Computed values

r2SCAN, harmonic predicts that Hg3BeS4 in I-42m (element: Hg) has a 1D u_rms(Hg) at 298 K (r2SCAN) of 0.167 Å.
r2SCAN+rVV10, harmonic predicts that HgCdTeSe in R3m (element: Hg) has a 1D u_rms(Hg) at 298 K (r2SCAN) of 0.218 Å.